Simulation summary

When β-Si3N4(10-10) with 4.5 NH2 and 4.5 NH per nm², after adsorbing 6.0 HF per nm² (1.32 nm² cell) is calculated with r2SCAN+rVV10 (remark: from a provisional projection), the mean ICOHP of the intact back bonds to N before the modification (surface Si bonded to 1 F of the added atoms) is -8.15 eV and the mean ICOHP of the intact back bonds to N after the modification (surface Si bonded to 1 F of the added atoms) is -8.53 eV.